Relaxed structures from a DFT study of S on As's site at the As core of the 90° Shockley partial in AlAs (F-43m)

They can include metastable forms and reference structures, such as a clean host or a free molecule. Learned potentials proposed many of the starting structures, and made any amorphous part.

The defect in the dipole's cell (Al288As287S, charge +1), relaxed in r2SCAN:
576
Lattice="19.6482 -19.728 0.0167 22.0094 19.728 -0.0284 0 0 16.0645" pbc="T T T"
Al 22.733 -16.024 0.011
As 15.68 -13.556 0.01
Al 18.009 -12.732 0.01
As 10.987 -10.263 0.023
As 17.978 -10.269 0.007
Al 20.303 -9.45 0.005
As 20.342 -6.987 0.006
As 27.228 -7.002 0.002
Al 22.661 -6.161 0.003
Al 29.537 -6.22 0.022
Al 8.614 -6.121 0.018
As 36.275 -3.797 -0.007
As 8.516 -3.668 0.018
As 22.794 -3.695 0
As 29.604 -3.75 0.018
Al 3.816 -2.861 0.008
Al 18.213 -2.87 0.001
As 18.585 -0.425 -0.006
Al 1.1 0.418 0.012
Al 7.929 0.401 0.039
As 35.473 2.833 0.009
As 21.198 2.881 -0.006
Al 23.519 3.721 0.003
Al 37.8 3.711 -0.015
Al 16.689 3.752 -0.003
As 30.654 6.119 0.039
As 16.754 6.196 0.008
As 23.635 6.203 0.003
Al 19.045 6.991 -0.01
Al 25.978 6.984 0.008
Al 32.993 6.977 0.004
As 12.156 9.418 -0.011
As 19.083 9.445 0.028
As 25.973 9.449 0.005
Al 14.455 10.215 0.027
Al 21.359 10.287 -0.015
Al 28.322 10.287 0.022
As 21.336 12.73 0.013
As 28.296 12.747 -0.006
Al 16.712 13.485 -0.004
Al 23.637 13.578 -0.023
As 23.511 16.029 -0.024
Al 18.881 16.829 -0.024
As 3.435 -0.418 0.071
Al 30.639 3.636 0.1
As 14.427 12.661 0.075
Al 31.919 -3.021 0.231
Al 13.979 0.613 0.25
As 32.476 -0.612 0.744
Al 11.653 0.604 1.359
As 34.778 -0.617 1.751
As 12.261 -3.574 1.858
As 28.853 -0.474 1.943
Al 24.373 0.429 1.934
As 10.971 2.93 1.92
As 16.976 -16.843 2.013
Al 19.292 -16.014 2.017
As 19.174 -13.557 2.015
As 26.065 -13.527 1.99
Al 14.482 -12.758 2.02
Al 21.487 -12.737 2.014
As 14.475 -10.276 2.014
As 21.452 -10.277 2.011
As 28.338 -10.279 1.997
Al 30.652 -9.528 2.009
Al 9.832 -9.394 2.035
Al 16.815 -9.446 2.017
Al 23.759 -9.45 2.011
As 30.641 -7.093 2.016
As 16.857 -6.977 2.021
As 23.789 -6.991 2.009
As 9.842 -6.904 2.023
Al 19.196 -6.16 2.015
Al 26.098 -6.186 2.007
Al 12.196 -6.057 1.953
As 5.022 -3.68 2.026
As 19.333 -3.696 2.019
As 26.197 -3.721 2.001
Al 35.146 -3.048 2.018
Al 21.672 -2.861 2.004
Al 28.502 -2.935 2.017
Al 14.707 -2.814 1.986
As 22.026 -0.408 1.987
Al 17.551 0.411 2.032
Al 39.319 0.434 1.969
As 4.226 2.869 1.998
As 17.777 2.879 2.007
As 24.698 2.885 1.992
Al 34.2 3.589 2.021
Al 20.08 3.707 2.008
Al 27.067 3.678 2.003
Al 6.491 3.753 1.962
Al 13.236 3.791 1.97
As 27.148 6.15 2.009
As 34.15 6.085 2.003
As 13.296 6.228 2.005
As 20.182 6.19 2.01
Al 8.714 7.007 1.957
Al 15.601 6.983 2.015
Al 22.486 6.987 2.009
As 15.611 9.428 2.033
As 29.512 9.449 2.021
S 22.518 9.463 2.007
Al 17.895 10.261 2.016
Al 24.849 10.299 2.007
As 17.861 12.709 2.017
As 24.786 12.745 2.001
Al 20.143 13.555 2.002
Al 27.133 13.585 2.005
As 20.038 16.007 1.987
Al 22.324 16.853 1.983
As 21.987 19.304 1.984
Al 32.929 -6.31 2.124
Al 7.355 -2.796 2.059
As 15.277 -0.418 2.063
Al 4.642 0.424 2.054
Al 29.496 6.964 2.051
As 7.019 -0.349 2.179
As 31.767 2.784 2.155
As 32.89 -3.873 2.267
Al 31.082 0.412 2.478
As 11.797 -0.388 3.675
Al 11.206 -2.759 3.927
As 38.115 -0.425 3.919
Al 27.705 0.415 3.899
Al 35.737 0.418 3.887
Al 9.866 3.781 3.949
As 20.442 -16.852 4.023
Al 22.745 -16.024 4.026
As 15.678 -13.565 4.023
As 22.63 -13.568 4.021
Al 18.007 -12.739 4.022
Al 24.929 -12.744 4.014
As 10.99 -10.273 4.035
As 17.981 -10.277 4.02
As 24.886 -10.292 4.016
Al 20.304 -9.456 4.019
Al 27.189 -9.497 4.009
Al 13.318 -9.398 4.014
As 27.185 -7.056 4.016
As 20.345 -6.994 4.017
As 13.338 -6.909 3.993
Al 29.499 -6.343 4.024
Al 22.66 -6.163 4.015
Al 15.7 -6.121 4.026
Al 8.689 -6.003 4.034
As 29.491 -3.921 4.009
As 36.282 -3.773 4.049
As 15.804 -3.654 4.036
As 22.789 -3.701 4.01
As 8.714 -3.49 4.038
Al 3.795 -2.87 4.026
Al 18.187 -2.853 4.022
Al 25.105 -2.877 4.006
As 3.441 -0.422 4.016
As 25.403 -0.418 3.976
Al 1.123 0.424 3.998
Al 14.095 0.389 4.038
Al 20.921 0.42 4.026
As 28.216 2.841 4.034
As 14.327 2.863 3.963
As 21.211 2.88 4.013
As 35.452 2.86 4.009
As 7.565 3.01 3.996
Al 16.623 3.681 4.008
Al 23.532 3.717 3.994
Al 37.796 3.703 3.987
As 16.721 6.144 4.02
As 9.858 6.227 3.959
As 23.648 6.206 4.008
Al 12.154 7.011 4.008
Al 19.019 6.961 4.027
Al 25.991 6.996 4.012
Al 32.995 6.965 4.019
As 12.151 9.449 4.017
As 19.07 9.42 3.998
As 25.996 9.47 4.009
Al 14.462 10.205 4.049
Al 21.348 10.272 4.027
Al 28.35 10.329 4.012
As 21.328 12.716 3.989
As 28.357 12.81 4.008
Al 16.713 13.5 4.035
Al 23.627 13.568 4.017
As 23.496 16.018 3.993
Al 18.878 16.85 3.987
As 18.582 -0.408 4.08
As 30.65 6.112 4.083
As 14.445 12.64 4.092
Al 30.625 3.629 4.152
Al 31.701 -3.046 4.271
Al 8.046 0.611 4.27
As 31.189 -0.626 4.804
Al 10.368 0.601 5.381
As 28.878 -0.619 5.781
As 34.806 -0.482 5.927
Al 39.3 0.422 5.937
As 10.981 2.935 5.936
As 16.957 -16.852 6.025
Al 19.28 -16.024 6.03
As 19.165 -13.565 6.032
As 26.063 -13.526 6.037
Al 14.515 -12.719 6.031
Al 21.481 -12.745 6.031
As 14.491 -10.25 6.019
As 21.444 -10.285 6.029
As 28.339 -10.278 6.018
Al 23.752 -9.46 6.022
Al 30.648 -9.508 6.045
Al 9.826 -9.398 6.038
Al 16.828 -9.438 6.027
As 16.87 -6.977 6.021
As 23.774 -7.004 6.025
As 9.84 -6.908 6.038
Al 19.205 -6.16 6.024
Al 26.083 -6.215 6.026
Al 12.192 -6.058 6.021
As 26.158 -3.76 6.023
As 5.009 -3.697 6.025
As 19.342 -3.701 6.019
As 12.25 -3.572 6.022
Al 28.466 -3.041 6.006
Al 21.678 -2.865 6.02
Al 35.123 -2.946 6.039
Al 7.325 -2.805 6.03
As 22.041 -0.415 6.026
Al 24.354 0.448 6
As 4.217 2.875 6.024
As 17.745 2.863 6.02
As 24.677 2.904 6.013
Al 13.268 3.722 5.98
Al 20.058 3.686 6.02
Al 27.033 3.706 6.017
Al 6.491 3.753 6.029
As 13.292 6.176 6.001
As 20.171 6.152 6.027
As 27.133 6.172 6.03
As 34.197 6.163 6.026
Al 8.716 7.003 5.98
Al 15.592 6.966 6.032
Al 22.476 6.982 6.029
As 15.623 9.415 6.046
As 22.529 9.446 6.002
As 29.498 9.467 6.03
Al 17.919 10.238 6.027
Al 24.841 10.29 6.03
As 17.878 12.685 6.025
As 24.804 12.745 6.017
Al 20.158 13.541 6.015
Al 27.127 13.58 6.014
As 20.042 16.004 5.991
Al 22.327 16.859 6.001
As 22.002 19.315 5.973
As 30.64 -7.068 6.054
Al 32.939 -6.303 6.112
Al 14.665 -2.795 6.062
As 6.749 -0.409 6.103
Al 4.476 0.415 6.062
Al 17.378 0.414 6.073
Al 34.276 3.699 6.052
Al 29.478 6.989 6.064
As 32.908 -3.862 6.199
As 14.994 -0.348 6.186
As 31.944 2.835 6.175
Al 32.594 0.455 6.491
As 10.222 -0.405 7.68
Al 10.84 -2.783 7.936
Al 27.942 0.422 7.915
Al 35.963 0.397 7.888
As 20.433 -16.854 8.04
Al 22.734 -16.023 8.044
As 15.68 -13.556 8.043
As 22.633 -13.562 8.039
Al 18.009 -12.732 8.043
Al 24.924 -12.702 8.031
As 17.978 -10.269 8.04
As 24.899 -10.251 8.032
Al 27.21 -9.458 8.026
Al 13.324 -9.424 8.031
Al 20.302 -9.45 8.038
As 13.367 -6.952 8.008
As 20.341 -6.987 8.038
As 27.229 -7.001 8.035
Al 22.66 -6.161 8.035
Al 15.719 -6.147 8.031
As 36.278 -3.801 8.024
As 15.853 -3.691 8.027
As 22.794 -3.694 8.032
Al 3.817 -2.857 8.043
Al 18.213 -2.871 8.033
Al 25.114 -2.861 8.023
As 18.585 -0.428 8.026
As 25.559 -0.41 7.95
As 38.265 -0.44 7.973
Al 1.1 0.419 8.045
Al 20.901 0.42 8.014
As 35.473 2.831 8.042
As 7.629 2.878 8.01
As 21.198 2.875 8.029
As 28.243 2.864 8.005
As 14.405 3.012 8.015
Al 23.523 3.714 8.026
Al 37.8 3.71 8.018
Al 9.885 3.764 7.951
Al 16.687 3.752 8.032
As 9.855 6.209 7.982
As 16.754 6.195 8.04
As 23.637 6.176 8.034
Al 12.161 6.978 8.01
Al 19.046 6.998 8.038
Al 25.967 6.992 8.039
Al 32.99 6.977 8.036
As 12.162 9.419 8.02
As 19.071 9.45 8.038
As 26 9.455 8.035
Al 21.362 10.289 8.026
Al 28.33 10.287 8.045
As 21.328 12.743 8.024
As 28.301 12.749 8.028
Al 16.719 13.48 8.031
Al 23.633 13.577 8.026
As 23.514 16.031 8.009
Al 18.885 16.823 8.007
As 10.984 -10.262 8.052
Al 29.538 -6.22 8.056
Al 8.615 -6.119 8.05
As 8.519 -3.666 8.05
As 29.604 -3.75 8.052
As 3.436 -0.414 8.103
Al 7.932 0.404 8.07
Al 30.635 3.638 8.132
As 30.651 6.121 8.071
Al 14.464 10.212 8.058
As 14.432 12.659 8.106
Al 31.92 -3.022 8.265
Al 13.978 0.612 8.283
As 32.477 -0.613 8.778
Al 11.652 0.604 9.392
As 34.78 -0.619 9.784
As 12.261 -3.575 9.89
As 16.976 -16.845 10.045
Al 19.291 -16.014 10.049
As 19.174 -13.558 10.048
As 26.067 -13.526 10.022
Al 21.487 -12.737 10.046
As 14.472 -10.276 10.046
As 21.452 -10.277 10.043
As 28.342 -10.278 10.029
Al 30.658 -9.529 10.042
Al 16.813 -9.447 10.049
Al 23.759 -9.449 10.043
As 30.645 -7.093 10.048
As 23.789 -6.99 10.041
Al 19.195 -6.161 10.047
Al 26.097 -6.183 10.039
Al 12.196 -6.057 9.985
As 26.195 -3.717 10.033
Al 21.671 -2.862 10.037
Al 28.501 -2.933 10.05
Al 14.705 -2.817 10.018
As 28.851 -0.472 9.975
As 22.026 -0.409 10.019
Al 24.373 0.43 9.967
Al 39.319 0.431 10.001
As 4.227 2.871 10.031
As 10.97 2.93 9.953
As 17.77 2.867 10.039
As 24.696 2.882 10.024
Al 20.068 3.7 10.04
Al 27.061 3.684 10.035
Al 6.491 3.755 9.995
Al 13.235 3.791 10.002
As 34.148 6.086 10.035
As 13.296 6.228 10.037
As 20.18 6.162 10.042
As 27.142 6.154 10.042
Al 8.716 7.008 9.989
Al 15.601 6.983 10.047
Al 22.483 7.001 10.041
As 22.523 9.464 10.04
Al 17.907 10.252 10.048
Al 24.839 10.298 10.04
As 17.869 12.704 10.049
As 24.813 12.759 10.033
Al 20.155 13.548 10.034
Al 27.136 13.602 10.037
As 20.04 16.004 10.019
Al 22.325 16.854 10.015
As 21.987 19.305 10.017
Al 14.479 -12.758 10.052
Al 9.83 -9.394 10.067
As 16.856 -6.978 10.053
As 9.843 -6.903 10.056
As 5.033 -3.666 10.058
As 19.332 -3.697 10.051
Al 35.151 -3.051 10.051
Al 7.361 -2.787 10.092
As 15.274 -0.422 10.096
Al 4.645 0.426 10.086
Al 17.547 0.405 10.065
Al 34.198 3.59 10.053
Al 29.489 6.968 10.083
As 15.617 9.427 10.065
As 29.514 9.452 10.054
Al 32.934 -6.313 10.156
As 7.024 -0.341 10.211
As 31.764 2.786 10.187
As 32.893 -3.875 10.299
Al 31.08 0.414 10.51
As 11.796 -0.388 11.708
Al 27.703 0.418 11.931
Al 35.739 0.417 11.919
Al 24.93 -12.744 12.046
As 24.887 -10.291 12.047
Al 27.19 -9.497 12.039
Al 13.315 -9.398 12.048
As 27.185 -7.055 12.047
As 20.344 -6.994 12.05
As 13.337 -6.909 12.026
Al 22.66 -6.163 12.047
As 29.492 -3.921 12.04
As 22.788 -3.701 12.043
Al 25.103 -2.875 12.039
Al 11.206 -2.758 11.96
As 3.443 -0.419 12.048
As 25.401 -0.414 12.012
As 38.116 -0.429 11.952
Al 1.124 0.425 12.03
As 14.325 2.862 11.996
As 21.212 2.874 12.043
As 35.452 2.859 12.04
As 7.565 3.013 12.029
Al 16.621 3.681 12.037
Al 23.536 3.711 12.035
Al 37.796 3.703 12.018
Al 9.867 3.781 11.982
As 9.859 6.228 11.992
As 23.651 6.178 12.041
Al 12.156 7.011 12.04
Al 19.02 6.967 12.043
Al 25.98 7.005 12.045
As 26.024 9.477 12.043
As 21.319 12.729 12.043
As 28.363 12.812 12.039
Al 23.623 13.567 12.033
As 23.499 16.02 12.025
Al 18.881 16.845 12.02
As 20.442 -16.851 12.056
Al 22.746 -16.023 12.059
As 15.677 -13.565 12.054
As 22.63 -13.568 12.053
Al 18.007 -12.739 12.054
As 10.986 -10.272 12.07
As 17.98 -10.277 12.052
Al 20.303 -9.455 12.051
Al 29.5 -6.343 12.055
Al 15.699 -6.122 12.059
Al 8.689 -6.001 12.066
As 36.285 -3.777 12.082
As 15.804 -3.656 12.068
As 8.716 -3.488 12.071
Al 3.796 -2.867 12.056
Al 18.187 -2.854 12.055
As 18.582 -0.411 12.112
Al 14.093 0.389 12.07
Al 20.921 0.418 12.059
As 28.213 2.844 12.066
As 16.722 6.143 12.052
As 30.647 6.114 12.115
Al 32.992 6.966 12.051
As 12.157 9.449 12.052
As 19.058 9.425 12.052
Al 14.471 10.203 12.083
Al 21.35 10.274 12.051
Al 28.357 10.328 12.053
As 14.45 12.639 12.125
Al 16.72 13.496 12.065
Al 30.622 3.631 12.184
Al 31.702 -3.047 12.301
Al 8.047 0.615 12.303
As 31.189 -0.626 12.835
Al 10.368 0.601 13.415
As 28.878 -0.619 13.811
As 28.34 -10.278 14.05
Al 28.466 -3.041 14.037
As 34.806 -0.482 13.959
Al 24.354 0.448 14.041
Al 39.301 0.423 13.968
As 10.981 2.935 13.969
Al 13.268 3.722 14.013
Al 20.057 3.686 14.044
As 13.292 6.176 14.034
Al 8.716 7.003 14.012
Al 22.476 6.982 14.04
Al 24.841 10.29 14.042
As 24.804 12.745 14.04
Al 20.158 13.542 14.048
Al 27.127 13.58 14.038
As 20.042 16.005 14.036
Al 22.327 16.859 14.029
As 22.003 19.315 14.005
As 16.957 -16.852 14.056
Al 19.28 -16.024 14.062
As 19.165 -13.565 14.064
As 26.063 -13.526 14.07
Al 14.515 -12.719 14.063
Al 21.481 -12.745 14.063
As 14.491 -10.25 14.051
As 21.444 -10.285 14.061
Al 23.752 -9.46 14.053
Al 30.648 -9.508 14.075
Al 9.826 -9.398 14.078
Al 16.828 -9.438 14.059
As 30.64 -7.068 14.085
As 16.87 -6.977 14.053
As 23.774 -7.004 14.057
As 9.84 -6.908 14.071
Al 32.939 -6.302 14.142
Al 19.205 -6.16 14.057
Al 26.083 -6.216 14.057
Al 12.192 -6.059 14.055
As 26.158 -3.761 14.055
As 5.009 -3.697 14.055
As 19.342 -3.701 14.053
As 12.25 -3.572 14.055
Al 21.678 -2.865 14.054
Al 35.123 -2.946 14.069
Al 7.325 -2.804 14.061
Al 14.665 -2.795 14.095
As 6.749 -0.409 14.135
As 22.041 -0.415 14.061
Al 4.476 0.415 14.095
Al 17.378 0.414 14.104
As 4.217 2.875 14.057
As 17.745 2.863 14.051
As 24.676 2.904 14.059
Al 27.033 3.706 14.053
Al 34.276 3.699 14.083
Al 6.491 3.753 14.063
As 20.171 6.152 14.05
As 27.133 6.172 14.06
As 34.197 6.163 14.058
Al 15.592 6.967 14.061
Al 29.478 6.989 14.099
As 15.623 9.415 14.092
As 22.528 9.446 14.072
As 29.498 9.467 14.074
Al 17.919 10.239 14.061
As 17.878 12.685 14.065
As 32.908 -3.862 14.23
As 14.994 -0.349 14.218
As 31.943 2.836 14.206
Al 32.594 0.455 14.521
As 10.221 -0.406 15.714
Al 27.944 0.42 15.947
Al 35.961 0.399 15.919
As 13.368 -6.952 16.041
Al 10.839 -2.784 15.969
As 25.562 -0.413 15.986
As 38.264 -0.436 16.006
Al 20.901 0.422 16.047
As 7.629 2.876 16.044
As 28.246 2.862 16.037
As 14.406 3.013 16.048
Al 9.884 3.763 15.983
As 9.854 6.208 16.015
Al 12.16 6.978 16.043
As 20.432 -16.855 16.073
As 22.633 -13.562 16.071
Al 24.923 -12.702 16.063
As 24.898 -10.252 16.064
Al 27.209 -9.459 16.057
Al 13.326 -9.424 16.064
Al 15.72 -6.147 16.064
As 15.854 -3.69 16.06
Al 25.115 -2.864 16.056
